Relaxed structures from a DFT study of Hf on Si's site near the interface of HfO2 on Si(001)

They can include metastable forms and reference structures, such as a clean host or a free molecule. Learned potentials proposed many of the starting structures, and made any amorphous part.

A periodic cell (H8Hf79O180Si207), relaxed in HSE06:
474
Lattice="10.8885 10.8885 0 -10.8885 10.8885 0 -0.3885 -0.5417 31.6355" pbc="T T T"
O 1.304 9.358 0.193
O 1.109 15.059 0.227
O 1.37 20.168 0.162
O 1.169 4.122 0.297
Si 5.235 10.623 0.26
Si -3.236 8.398 0.387
Si 0.139 10.486 0.423
Si -5.48 10.756 0.421
Si 2.346 13.993 0.504
Si 0.118 21.205 0.451
Si 2.345 3.003 0.561
Si -0.044 5.157 0.679
Si 2.356 8.213 0.708
Si 7.433 14.013 0.725
Si 5.837 15.825 0.724
Si 2.455 19.085 0.71
Si -3.435 14.073 0.771
Si 0.055 16.17 0.791
Si -5.012 15.891 0.867
Si -1.583 19.958 1.554
Si 1.185 1.226 1.674
Si -1.56 9.469 1.72
Si 6.541 12.079 1.708
Si 1.238 12.204 1.671
Si -1.599 3.972 1.925
Si 3.948 4.063 1.884
Si -4.182 6.777 1.874
Si -6.916 9.52 1.868
Si 3.926 9.471 1.865
Si -4.325 12.229 1.882
Si 3.977 14.936 1.897
Si 1.125 6.718 1.977
Si -1.572 14.945 1.968
Si -4.05 17.626 2.03
Si 1.262 17.65 2.09
Si 8.069 10.665 2.934
Si -0.167 2.547 3.14
Si -2.856 10.86 3.139
Si -5.579 8.115 3.219
Si -0.261 8.13 3.214
Si 5.322 8.096 3.195
Si -8.324 10.888 3.179
Si 2.558 10.88 3.166
Si 5.25 13.44 3.192
Si -0.134 13.491 3.151
Si -0.205 19.041 3.247
Si -2.836 5.44 3.279
Si 2.595 5.413 3.259
Si -5.654 13.562 3.289
Si 2.666 16.269 3.317
Si -2.821 16.284 3.437
Si 9.33 12.068 4.439
Si 1.195 3.976 4.507
Si -4.206 9.495 4.534
Si 1.167 9.501 4.513
Si 6.701 9.482 4.482
Si 6.629 14.883 4.514
Si -6.92 6.782 4.637
Si 3.944 6.778 4.589
Si -7.001 12.197 4.617
Si -1.509 12.183 4.551
Si 3.903 12.168 4.604
Si 1.223 14.879 4.552
Si 1.21 20.383 4.551
Si -1.507 6.769 4.65
Si -4.242 14.888 4.651
Si -1.434 17.659 4.689
Si 8.019 13.498 5.832
Si 2.53 2.675 5.947
Si -0.12 5.362 5.91
Si -2.889 8.141 5.947
Si 2.54 8.134 5.894
Si 8.008 8.136 5.928
Si -5.586 10.829 5.916
Si -0.167 10.829 5.924
Si 5.323 10.803 5.886
Si 10.705 10.822 5.899
Si 2.559 13.543 5.948
Si 5.31 16.251 5.935
Si 2.56 19.023 5.937
Si 5.276 5.395 5.96
Si -2.865 13.519 5.956
Si -0.09 16.252 5.966
Si -1.519 3.992 7.215
Si 3.932 9.468 7.246
Si 1.161 1.304 7.268
Si 3.905 4.032 7.308
Si 1.216 6.744 7.281
Si -4.235 6.753 7.279
Si 6.652 6.773 7.28
Si -6.951 9.474 7.277
Si -1.523 9.481 7.309
Si 9.367 9.475 7.298
Si -4.235 12.169 7.311
Si 1.188 12.191 7.286
Si 6.655 12.185 7.256
Si -1.498 14.906 7.283
Si 3.922 14.917 7.301
Si 1.241 17.633 7.322
Si -0.173 2.675 8.628
Si -2.854 5.38 8.585
Si -5.61 8.101 8.639
Si -0.16 8.101 8.643
Si 5.269 8.11 8.632
Si -8.334 10.839 8.602
Si 2.574 10.829 8.604
Si 5.296 13.543 8.635
Si -2.862 16.292 8.609
Si 2.562 5.398 8.678
Si -2.884 10.822 8.69
Si 8.003 10.838 8.654
Si -5.604 13.551 8.652
Si -0.154 13.557 8.653
Si 2.585 16.277 8.693
Si -0.163 18.994 8.651
Si -1.521 1.328 9.997
Si 1.181 4.021 10.014
Si -4.221 4.054 9.954
Si -1.523 6.722 9.991
Si -6.936 6.753 10.036
Si 3.943 6.756 10.024
Si -9.669 9.48 9.975
Si -4.274 9.455 10.021
Si 1.225 9.476 9.97
Si 6.612 9.472 10.001
Si -6.999 12.185 9.989
Si -1.513 12.214 10.014
Si 3.902 12.187 9.985
Si -4.222 14.948 9.966
Si 1.195 14.91 10.032
Si -1.521 17.624 10.01
Si -0.127 -0.029 11.323
Si -2.868 2.728 11.329
Si -2.927 8.051 11.344
Si 7.955 8.07 11.341
Si -0.119 10.851 11.329
Si -2.861 13.62 11.338
Si 2.547 2.653 11.373
Si -5.568 5.368 11.368
Si -0.163 5.388 11.384
Si 5.311 5.376 11.367
Si -8.317 8.131 11.354
Si 2.571 8.131 11.353
Si -5.656 10.832 11.365
Si 5.239 10.836 11.362
Si 2.557 13.535 11.38
Si -0.158 16.281 11.397
Si -1.529 9.464 12.57
Si 9.357 9.476 12.571
Si -4.303 12.298 12.61
Si 6.586 12.298 12.613
Si 3.939 4.007 12.702
Si 1.243 6.748 12.7
Si 3.943 14.894 12.707
Si 1.249 17.643 12.713
Si 1.198 1.306 12.773
Si -1.524 4.042 12.769
Si -4.252 6.704 12.791
Si 6.634 6.714 12.787
Si -7.001 9.469 12.773
Si 3.891 9.475 12.767
Si 1.202 12.191 12.779
Si -1.521 14.936 12.785
Si -2.903 10.905 13.788
Si 7.989 10.914 13.797
Si -0.193 8.124 13.939
Si -0.189 19.03 13.943
Si -0.129 2.713 14.14
Si 2.637 5.388 14.065
Si -5.662 8.064 14.12
Si 5.228 8.076 14.114
Si -5.605 13.576 14.118
Si 5.273 13.564 14.121
Si 2.647 16.275 14.078
Si -2.885 5.35 14.192
Si -8.337 10.847 14.175
Si 2.552 10.842 14.179
Si -0.124 13.595 14.151
Si -2.889 16.251 14.2
Si -4.216 9.576 15.143
Si 6.677 9.583 15.145
Si -1.642 1.31 15.277
Si -1.659 12.199 15.272
Si -1.421 6.754 15.394
Si -9.766 9.42 15.414
Si 1.121 9.404 15.402
Si -1.415 17.658 15.393
Si 1.295 4.078 15.489
Si -6.919 12.187 15.536
Si 1.303 14.969 15.504
Si -4.295 4.012 15.586
Si -6.963 6.703 15.607
Si 3.913 6.714 15.578
Si 3.962 12.18 15.554
Si -4.304 14.922 15.604
Si -2.776 8.334 16.422
Si 8.133 8.36 16.428
Si -0.559 10.595 16.523
Si 1.987 7.602 16.624
Si 10.341 10.616 16.561
Si 1.987 18.494 16.62
Si 0.332 5.853 16.7
Si -5.338 10.869 16.739
Si 5.552 10.868 16.746
Si 0.331 16.748 16.703
Si -3.213 13.178 16.76
Si 7.684 13.169 16.753
Si 2.901 2.955 16.852
Si 2.908 13.847 16.881
Si 5.098 5.229 17.085
Si 5.14 16.081 17.09
O -1.699 9.475 17.182
O 9.188 9.509 17.199
O 7.018 7.67 17.341
O -4.245 11.983 17.293
O 6.646 11.986 17.307
O -3.882 7.664 17.363
O 3.978 4.051 17.489
O 4.03 14.899 17.551
H -2.506 2.823 17.944
H -2.491 13.705 17.94
O -0.297 0.455 18.023
H 2.218 8.024 18.024
O -5.882 9.906 17.979
O 4.999 9.905 17.98
O -0.279 11.302 17.988
H 2.192 18.928 18.02
O 2.329 2.266 18.213
O -0.037 5.42 18.215
O -0.032 16.314 18.217
O 2.341 13.22 18.28
O -5.17 5.753 18.52
O 5.625 5.867 18.501
Hf -4.941 7.976 19.038
Hf 5.946 8.03 18.995
Hf -1.63 10.21 19.265
Hf 9.204 10.294 19.296
O -3.205 9.028 19.44
O 7.68 9.051 19.401
Hf 0.972 12.307 19.447
Hf 1.019 1.44 19.468
O -9.219 10.334 19.534
O -7.03 7.879 19.559
O 3.889 7.935 19.636
O 1.666 10.32 19.557
Hf -7.236 10 19.696
Hf 3.672 10.039 19.742
O -0.277 2.885 19.829
O -2.777 11.767 19.843
O -0.349 13.743 19.775
O -4.924 14.184 19.786
O -2.31 17.087 19.849
O -2.311 6.172 19.869
O 8.08 11.849 19.909
Hf -0.771 4.884 19.97
O -6.418 11.914 20.003
O 4.321 11.99 19.964
Hf -0.794 15.778 19.967
O 5.95 13.919 20.1
Hf 3.911 14.08 20.236
O -0.787 8.742 20.313
Hf -6.801 14.065 20.349
O -0.814 19.704 20.31
Hf -4.079 4.956 20.478
O 2.447 15.486 20.481
Hf -4.068 15.91 20.454
O 2.565 4.533 20.561
O -5.465 9.566 20.639
O -2.382 3.803 20.67
O -4.377 7.108 20.741
O 6.494 7.173 20.712
O 5.464 9.785 20.677
O -0.415 11.278 20.742
O -2.396 14.713 20.688
O -0.4 0.427 20.775
Hf -4.548 11.442 20.781
Hf 6.244 11.815 20.82
O -8.718 12.874 21.085
O 2.048 12.899 21.071
O 4.779 15.963 21.058
Hf 3.256 17.493 21.104
Hf -2.548 18.809 21.138
O 4.846 5.099 21.205
Hf 3.374 6.66 21.213
Hf -2.51 7.828 21.159
Hf -1.714 12.918 21.343
Hf -1.678 2.037 21.413
O 0.369 5.344 21.529
Hf -10.059 9.629 21.48
Hf 0.844 9.619 21.484
O 1.534 7.689 21.643
O -7.962 10.068 21.619
O 0.313 16.199 21.558
O 1.476 18.57 21.564
O 2.92 10.126 21.659
O -3.374 9.948 21.895
O 7.606 10.001 21.889
O -3.678 12.773 22.08
O 7.315 12.853 22.244
Hf 1.64 3.866 22.29
O -6.517 7.585 22.348
O 3.953 13.837 22.274
Hf 1.615 14.73 22.296
O -1.754 6.366 22.443
O 4.421 7.731 22.384
O -6.583 13.678 22.359
O -1.757 17.357 22.404
O -4.027 4.965 22.523
O -0.266 13.743 22.542
O -3.964 15.876 22.536
O -0.213 2.885 22.57
O -5.684 11.206 22.645
O 5.191 11.442 22.678
Hf -7.714 11.75 22.743
Hf -5.266 9.011 22.807
Hf 5.674 9.211 22.796
Hf 3.134 11.811 22.773
O -0.733 8.773 22.862
O 2.954 16.357 22.937
O -0.682 19.717 22.877
O 3.086 5.404 23.022
Hf 0.159 6.808 23.029
Hf 0.142 17.715 23.008
O -3.481 7.988 23.226
O 7.396 8.061 23.223
O -9.783 10.739 23.241
Hf 4.951 15.497 23.234
O 1.032 10.713 23.252
O -1.663 11.658 23.277
Hf -5.805 15.437 23.321
O 9.294 11.716 23.397
O 2.075 2.329 23.665
Hf -2.311 9.799 23.702
Hf 8.618 9.85 23.702
O 1.957 13.205 23.725
Hf -4.321 12.334 23.939
Hf -3.068 6.027 24.043
Hf -3.055 17.027 23.991
Hf 0.245 1.554 24.105
O 0.862 5.088 24.077
Hf 0.129 12.431 24.091
Hf 6.708 12.439 24.142
O 0.803 15.983 24.103
O 1.618 18.678 24.345
O 1.639 7.727 24.399
O 6.672 10.417 24.409
O 5.849 14.176 24.429
O -5.174 6.039 24.536
O -4.262 10.36 24.469
O -7.605 10.617 24.479
O 3.254 10.682 24.498
O 5.743 6.048 24.552
O -4.584 14.207 24.565
O -5.968 8.603 24.781
O 4.95 8.654 24.791
O -0.97 6.688 24.857
O -0.965 17.658 24.858
Hf 2.621 5.987 25.026
O -2.273 15.4 25.011
Hf 2.555 16.934 24.97
O 3.619 15.216 25.107
O 3.786 4.241 25.214
O -2.352 4.465 25.245
Hf -9.243 9.625 25.288
Hf 1.6 9.612 25.258
O -5.915 12.315 25.456
O 0.28 2.922 25.579
O 5.092 12.25 25.643
O -2.947 12.305 25.553
O 0.023 13.783 25.637
O -2.041 9.651 25.669
O 8.838 9.707 25.701
Hf -0.356 4.866 25.811
O -3.271 7.103 25.835
O -10.157 11.351 25.807
O 0.691 11.351 25.768
O 7.947 12.474 25.783
Hf -0.442 15.795 25.812
Hf -6.121 10.332 25.877
Hf 4.694 10.312 25.943
O -3.239 17.986 25.876
Hf -5.246 7.283 26.136
Hf 5.679 7.334 26.146
Hf -3.231 14.123 26.326
Hf 4.373 13.951 26.393
O 3.674 6.843 26.539
O -7.281 6.895 26.511
O 1.432 5.683 26.611
Hf -1.5 7.81 26.557
Hf -6.52 13.867 26.573
O 1.371 16.598 26.577
Hf -1.491 18.789 26.575
O 0.269 8.809 26.709
O 0.374 19.648 26.75
O -7.823 9.577 26.798
O 2.947 9.56 26.778
Hf -3.089 3.353 26.899
O -4.957 4.248 26.9
O -4.683 9.261 27.041
O -4.882 15.08 27.039
O 6.155 9.248 27.079
Hf -2.93 10.803 27.22
O 2.459 13.621 27.32
Hf 0.472 1.894 27.396
O 2.526 2.791 27.45
O -1.106 3.474 27.382
Hf 8 10.821 27.354
Hf 0.456 12.694 27.356
O -1.557 14.556 27.39
O -1.007 6.067 27.523
O -1 17.021 27.559
O -1.146 11.445 27.831
O -3.875 12.669 27.822
O -1.077 0.615 27.902
O -6.399 11.376 27.903
O 4.424 11.218 27.955
O 7.052 12.648 28.046
O -4.801 6.792 28.144
O 6.009 6.763 28.148
Hf 2.274 17.621 28.136
O -2.073 8.935 28.194
O 8.957 9.071 28.18
Hf 2.468 6.813 28.253
O 1.332 11.163 28.538
O -9.441 11.203 28.552
Hf -0.177 9.76 28.701
O 4.68 13.887 28.716
O 3.617 16.235 28.697
Hf -0.054 20.707 28.72
O -3.093 4.392 28.751
Hf -7.736 10.023 28.807
Hf 3.006 10.002 28.84
Hf -5.064 4.93 28.891
O 3.714 5.356 28.93
O -6.118 13.938 28.929
O 0.387 13.997 28.937
Hf -5.079 15.85 28.95
O 4.044 8.3 29.006
O 1.483 8.54 29.009
O -9.201 8.558 29.003
Hf -0.912 15.642 29.019
O 0.506 3.064 29.12
Hf -0.774 4.726 29.051
O -3.912 10.541 29.146
Hf 2.419 14.589 29.108
O 1.219 5.465 29.23
Hf -4.458 8.552 29.181
O 6.849 10.502 29.182
O 1.136 16.335 29.222
Hf 2.449 3.702 29.269
O -6.436 8.6 29.253
Hf 6.147 8.572 29.268
Hf -5.187 12.12 29.261
Hf 5.564 12.098 29.273
O -3.019 15.734 29.539
O 7.634 7.557 30.116
O -3.369 7.402 30.491
O -0.717 10.26 30.546
O 4.185 10.876 30.545
O 10.263 10.199 30.56
O -6.375 10.952 30.653
O 2.655 13.384 30.672
O -5.527 4.83 30.802
O -8.18 13.296 30.754
O -1.122 5.128 30.948
H -3.617 13.174 30.922
H 7.266 13.232 30.863
O -5.139 16.087 30.997
O -1.067 16.307 31.091
H 2.597 7.012 31.165
O 5.694 8.906 31.213
H 2.711 17.835 31.204
Hf -3.058 17.021 31.268
O -4.749 9.069 31.568

A periodic cell (H8Hf79O180Si207, charge -1, net moment 1 μB), relaxed in HSE06:
474
Lattice="10.8885 10.8885 0 -10.8885 10.8885 0 -0.3885 -0.5417 31.6355" pbc="T T T"
Hf -2.183 18.152 0.088
O 1.318 9.339 0.203
O 1.171 15.036 0.218
O 1.39 20.207 0.175
O 1.202 4.114 0.306
Si 5.3 10.585 0.253
Si -3.241 8.378 0.392
Si 0.16 10.475 0.42
Si -5.496 10.718 0.458
Si 2.397 13.96 0.527
Si 0.197 21.314 0.453
Si 2.435 3.057 0.551
Si -0.007 5.154 0.672
Si 2.381 8.2 0.707
Si 7.448 14.023 0.732
Si 5.843 15.825 0.726
Si 2.444 19.089 0.721
Si -3.42 14.061 0.77
Si -4.994 15.867 0.779
Si 0.046 16.066 0.774
Si 1.273 1.288 1.673
Si -1.552 9.46 1.709
Si 6.532 12.105 1.717
Si 1.255 12.188 1.682
Si -1.505 20.232 1.681
Si -1.578 3.982 1.92
Si 4.009 4.087 1.919
Si -4.174 6.766 1.889
Si -6.922 9.493 1.903
Si 3.957 9.459 1.856
Si -4.324 12.214 1.877
Si 3.985 14.951 1.922
Si -4.052 17.655 1.912
Si 1.151 6.711 1.983
Si -1.57 14.896 1.965
Si 1.21 17.636 2.045
Si 8.041 10.784 3.026
Si -0.138 2.565 3.136
Si -2.855 10.846 3.133
Si -5.574 8.097 3.238
Si -0.248 8.124 3.207
Si 5.34 8.076 3.179
Si -8.314 10.886 3.193
Si 2.583 10.867 3.159
Si -0.129 13.465 3.162
Si 5.25 13.454 3.211
Si -2.821 5.435 3.285
Si 2.616 5.41 3.272
Si -5.654 13.532 3.3
Si 2.638 16.282 3.307
Si -0.203 19.044 3.258
Si -2.847 16.292 3.355
Si 1.211 3.984 4.517
Si -4.198 9.487 4.539
Si 1.181 9.495 4.508
Si 6.693 9.479 4.486
Si 9.354 12.132 4.485
Si 1.217 14.873 4.548
Si 6.64 14.888 4.526
Si 3.954 6.785 4.595
Si -6.991 12.183 4.636
Si -1.507 12.161 4.554
Si 3.905 12.166 4.608
Si -4.236 14.889 4.62
Si 3.953 17.666 4.64
Si 1.215 20.384 4.558
Si -1.494 6.769 4.652
Si -1.475 17.653 4.656
Si -0.11 5.365 5.918
Si 5.285 5.389 5.95
Si -2.882 8.134 5.95
Si 2.548 8.133 5.9
Si 8.005 8.139 5.926
Si -5.577 10.817 5.926
Si -0.16 10.815 5.925
Si 5.323 10.803 5.893
Si 10.708 10.825 5.908
Si -2.861 13.524 5.938
Si 2.557 13.544 5.947
Si 8.028 13.529 5.87
Si 5.304 16.248 5.936
Si -0.108 16.258 5.941
Si 2.561 19.025 5.945
Si 2.537 2.671 5.953
Si -1.509 4.013 7.241
Si 1.167 1.305 7.275
Si 3.913 4.032 7.306
Si 1.223 6.746 7.287
Si -4.236 6.752 7.279
Si 6.651 6.77 7.276
Si -6.947 9.472 7.286
Si -1.517 9.472 7.312
Si 3.933 9.47 7.252
Si 9.365 9.474 7.298
Si -4.228 12.175 7.303
Si 1.187 12.188 7.283
Si 6.66 12.186 7.262
Si -1.499 14.907 7.272
Si 3.923 14.91 7.304
Si 1.228 17.631 7.31
Si -0.169 2.675 8.636
Si -2.854 5.39 8.6
Si -5.609 8.097 8.643
Si 5.27 8.107 8.631
Si -8.33 10.839 8.608
Si 2.573 10.831 8.607
Si -5.601 13.548 8.649
Si 5.298 13.54 8.642
Si -0.156 13.557 8.646
Si -2.861 16.291 8.604
Si 2.568 5.395 8.678
Si -0.157 8.096 8.651
Si -2.88 10.823 8.683
Si 8.004 10.835 8.659
Si 2.579 16.275 8.684
Si -0.164 18.992 8.65
Si -1.52 1.327 10
Si 1.185 4.021 10.019
Si -4.218 4.054 9.959
Si -6.941 6.749 10.033
Si -1.52 6.725 10.006
Si 3.944 6.754 10.025
Si -9.668 9.478 9.974
Si -4.271 9.455 10.019
Si 1.227 9.475 9.973
Si 6.611 9.469 10.003
Si -6.995 12.186 9.992
Si -1.512 12.213 10.009
Si 3.903 12.183 9.99
Si -4.221 14.948 9.961
Si 1.195 14.906 10.026
Si -1.523 17.621 10.007
Si -0.126 -0.032 11.324
Si -2.864 2.726 11.334
Si 7.955 8.067 11.341
Si -0.119 10.851 11.327
Si -2.864 13.616 11.332
Si 2.548 2.651 11.377
Si -5.571 5.367 11.367
Si -0.159 5.385 11.394
Si 5.312 5.373 11.365
Si -8.32 8.129 11.353
Si -2.927 8.056 11.35
Si 2.571 8.128 11.355
Si -5.656 10.827 11.364
Si 5.237 10.829 11.367
Si 2.557 13.534 11.379
Si -0.158 16.276 11.391
Si -1.526 9.466 12.572
Si 9.358 9.472 12.57
Si -4.304 12.294 12.607
Si 6.587 12.295 12.611
Si 3.939 4.008 12.702
Si 1.246 6.749 12.709
Si 3.944 14.893 12.705
Si 1.245 17.639 12.709
Si 1.198 1.302 12.775
Si -1.521 4.038 12.779
Si -4.254 6.704 12.791
Si 6.631 6.711 12.785
Si -7.003 9.465 12.774
Si 3.888 9.466 12.775
Si 1.203 12.187 12.776
Si -1.52 14.929 12.777
Si -2.9 10.907 13.787
Si 7.99 10.909 13.793
Si -0.192 8.128 13.945
Si -0.195 19.021 13.942
Si 2.646 5.388 14.074
Si -5.664 8.063 14.121
Si 5.226 8.065 14.123
Si -5.615 13.565 14.112
Si -0.123 13.592 14.146
Si 5.276 13.565 14.116
Si 2.647 16.276 14.071
Si -0.124 2.704 14.15
Si -2.887 5.351 14.194
Si -8.345 10.839 14.179
Si 2.547 10.838 14.181
Si -2.889 16.244 14.188
Si -4.215 9.578 15.136
Si 6.675 9.58 15.14
Si -1.645 1.301 15.28
Si -1.647 12.189 15.272
Si -1.424 6.757 15.395
Si -9.774 9.407 15.416
Si 1.118 9.404 15.417
Si -1.426 17.649 15.391
Si 1.302 4.08 15.493
Si -6.928 12.182 15.539
Si 3.963 12.181 15.541
Si 1.303 14.969 15.49
Si -4.297 4.013 15.586
Si -6.966 6.699 15.605
Si 3.922 6.7 15.605
Si -4.3 14.903 15.581
Si -2.781 8.337 16.424
Si 8.108 8.339 16.429
Si -0.57 10.586 16.548
Si 1.985 7.595 16.629
Si 10.319 10.587 16.558
Si 1.985 18.485 16.624
Si 0.327 5.851 16.7
Si -5.342 10.868 16.731
Si 5.549 10.868 16.734
Si -3.207 13.169 16.745
Si 0.326 16.742 16.693
Si 7.682 13.168 16.753
Si 2.901 2.953 16.866
Si 2.904 13.843 16.863
Si 5.131 5.191 17.091
Si 5.134 16.08 17.091
O -1.719 9.479 17.19
O 9.171 9.479 17.196
O -3.908 7.656 17.331
O 6.979 7.653 17.329
O -4.251 11.988 17.286
O 6.639 11.988 17.294
O 4.019 4.006 17.538
O 4.023 14.893 17.542
H -2.507 2.817 17.944
H -2.507 13.705 17.936
O -0.313 0.416 18.018
H 2.197 8.016 18.031
O -5.893 9.907 17.957
O 4.995 9.906 17.956
O -0.313 11.305 18.007
H 2.193 18.906 18.027
O 2.313 2.31 18.243
O -0.042 5.412 18.208
O 2.318 13.2 18.24
O -0.043 16.305 18.201
O -5.177 5.757 18.514
O 5.708 5.757 18.514
Hf -4.925 8.009 19.028
Hf 5.963 8.011 19.026
Hf -1.681 10.244 19.299
Hf 9.207 10.247 19.312
O -3.188 8.992 19.412
O 7.703 8.99 19.403
Hf 0.98 12.302 19.445
Hf 0.983 1.413 19.456
O -9.223 10.317 19.543
O 1.666 10.317 19.536
O -6.989 7.917 19.574
O 3.899 7.92 19.579
Hf -7.218 10.027 19.712
Hf 3.674 10.027 19.713
O -0.33 2.85 19.784
O -0.335 13.74 19.767
O -2.315 6.159 19.869
O -2.825 11.795 19.886
O 8.068 11.802 19.899
O -6.569 11.978 19.938
O 4.32 11.98 19.94
O -2.319 17.049 19.861
Hf -0.783 4.867 19.966
Hf -0.787 15.761 19.957
O -4.932 13.923 20.061
O 5.962 13.92 20.067
Hf -6.958 14.087 20.241
Hf 3.931 14.087 20.224
O -0.8 8.769 20.31
O -0.796 19.659 20.317
O 2.471 4.59 20.494
Hf -4.065 4.97 20.471
O 2.476 15.484 20.482
Hf -4.071 15.861 20.466
O -5.414 9.752 20.627
O 5.483 9.76 20.624
O -2.395 14.68 20.648
O -2.39 3.79 20.666
O -4.382 7.131 20.731
O 6.506 7.136 20.73
O -0.413 0.398 20.776
O -0.418 11.287 20.761
Hf -4.659 11.803 20.787
Hf 6.231 11.814 20.796
O 2.073 12.9 21.044
O 2.078 2.006 21.06
O 4.801 5.087 21.069
Hf 3.323 6.649 21.149
O 4.805 15.972 21.062
Hf 3.327 17.535 21.139
Hf -2.526 7.867 21.179
Hf -2.526 18.759 21.176
Hf -1.687 2.023 21.393
Hf -1.696 12.915 21.369
O 0.326 5.304 21.547
Hf -10.044 9.61 21.483
Hf 0.839 9.605 21.469
O 0.329 16.198 21.534
O 1.501 7.674 21.579
O -7.953 10.102 21.634
O 2.929 10.099 21.629
O 1.51 18.564 21.577
O -3.292 9.92 21.895
O 7.631 9.903 21.882
O -3.588 12.845 22.194
O 7.309 12.835 22.217
O 4.013 13.809 22.245
Hf 1.649 3.847 22.297
O -6.475 7.696 22.327
O 4.417 7.698 22.325
O -6.87 13.811 22.26
Hf 1.646 14.733 22.276
O -1.768 6.384 22.438
O -1.758 17.279 22.433
O -4.003 4.958 22.518
O -0.241 13.745 22.536
O -3.997 15.855 22.511
O -0.231 2.849 22.561
O -5.669 11.394 22.648
O 5.218 11.385 22.648
Hf 3.172 11.784 22.741
Hf -5.208 9.145 22.768
Hf 5.691 9.148 22.765
Hf -7.718 11.785 22.752
O 3.013 5.478 22.944
O -0.719 8.77 22.854
O 3.019 16.365 22.933
O -0.693 19.663 22.864
Hf 0.144 6.797 23.009
Hf 0.15 17.692 23
O -3.491 7.991 23.245
O 7.408 7.991 23.248
O 1.056 10.69 23.24
Hf -5.893 15.476 23.242
Hf 4.991 15.458 23.233
O -9.808 10.694 23.261
O -1.67 11.681 23.389
O 9.239 11.678 23.407
O 2.025 2.299 23.687
Hf -2.288 9.788 23.717
Hf 8.614 9.787 23.722
O 2.014 13.187 23.665
Hf -3.06 6.033 24.044
Hf -3.058 16.933 24.037
Hf 0.201 1.521 24.106
O 0.844 5.08 24.074
Hf -4.139 12.415 24.103
Hf 0.187 12.411 24.072
Hf 6.769 12.405 24.138
O 0.854 15.973 24.06
O 1.607 7.767 24.344
O 1.63 18.659 24.345
O -4.232 10.396 24.427
O 6.691 10.387 24.398
O 5.896 14.142 24.417
O -4.96 14.162 24.419
O -5.165 6.019 24.53
O 5.748 6.032 24.524
O -7.588 10.67 24.499
O 3.269 10.689 24.487
O 4.957 8.642 24.742
O -5.927 8.621 24.766
O -0.97 6.686 24.853
O -0.956 17.581 24.853
Hf 2.585 6.041 24.982
Hf 2.601 16.925 24.954
O 3.671 4.313 25.104
O 3.646 15.184 25.093
O -2.347 15.343 25.238
O -2.348 4.456 25.262
Hf -9.234 9.616 25.276
Hf 1.613 9.622 25.254
O 0.215 13.789 25.526
O 0.235 2.899 25.562
O 5.138 12.226 25.627
O -5.763 12.25 25.623
O 8.846 9.642 25.718
O -2.066 9.651 25.705
Hf -0.361 4.857 25.804
O -3.25 7.085 25.846
O -10.158 11.331 25.804
O 0.696 11.346 25.775
O 7.981 12.441 25.793
O -2.917 12.451 25.764
Hf -0.375 15.736 25.768
Hf -6.115 10.304 25.909
Hf 4.725 10.292 25.913
O -3.227 17.97 25.863
Hf -5.222 7.287 26.114
Hf 5.684 7.312 26.112
Hf -6.479 13.941 26.399
Hf 4.399 13.92 26.379
O -7.246 6.871 26.5
O 3.66 6.896 26.47
O 1.421 5.724 26.586
Hf -1.487 7.811 26.574
O 1.403 16.584 26.556
Hf -1.471 18.709 26.589
O 0.293 8.798 26.702
O 0.361 19.632 26.727
O -7.836 9.533 26.795
O 2.98 9.553 26.763
Hf -3.059 3.32 26.919
O -4.936 4.194 26.905
Hf -3.067 14.196 26.88
O -4.899 15.083 26.932
O -4.678 9.219 27.058
O 6.168 9.217 27.053
O 2.545 2.738 27.342
Hf -2.895 10.786 27.313
Hf 0.478 12.748 27.343
O 2.498 13.62 27.329
Hf 0.504 1.872 27.378
O -1.074 3.459 27.406
Hf 8.014 10.764 27.354
O -1.083 14.343 27.367
O -0.991 6.053 27.535
O -0.985 16.912 27.542
O -1.06 0.56 27.89
O 4.461 11.209 27.935
O -1.096 11.444 27.856
O -6.378 11.228 27.969
O -3.773 12.618 28.045
O 6.012 6.736 28.09
O -4.787 6.753 28.126
O 7.097 12.596 28.059
Hf 2.323 17.584 28.127
Hf 2.486 6.786 28.19
O -2.018 8.942 28.216
O 8.959 8.978 28.212
O 1.389 11.161 28.529
O -9.431 11.156 28.557
O 3.74 5.298 28.688
Hf -0.115 9.768 28.696
O 4.715 13.848 28.747
O 3.656 16.2 28.691
Hf -0.053 20.67 28.711
O -3.088 4.347 28.761
Hf -7.754 9.96 28.818
Hf 3.047 9.984 28.817
O -6.128 13.861 28.777
O -2.998 15.236 28.803
Hf -5.035 4.898 28.892
Hf -5.012 15.808 28.919
Hf -0.674 4.709 29.048
O 4.11 8.286 29.02
O -9.236 8.493 28.993
O 1.536 8.53 29
Hf -0.796 15.54 29.02
O 0.591 3.035 29.095
O 0.52 13.905 29.09
Hf 2.506 14.529 29.147
Hf 2.562 3.655 29.166
O 1.285 5.435 29.209
Hf -4.518 8.501 29.19
O 6.873 10.426 29.169
O -3.952 10.467 29.19
O 1.179 16.29 29.209
O -6.498 8.484 29.267
Hf 6.181 8.476 29.262
Hf 5.604 12.048 29.267
Hf -5.241 12.076 29.303
O -3.373 18.077 30.119
O -3.396 7.373 30.497
O -0.675 10.26 30.545
O 4.247 10.828 30.542
O 10.276 10.217 30.56
O -6.418 10.887 30.689
O -8.093 13.336 30.745
O 2.768 13.34 30.732
O -5.53 4.832 30.808
O -5.483 15.728 30.838
O -1.074 5.117 30.935
H -3.583 13.149 30.934
H 7.284 13.221 30.876
O -1.128 16.191 31.064
H 2.615 6.995 31.164
O 5.816 8.893 31.23
H 2.7 17.847 31.212
O -4.779 9.025 31.602
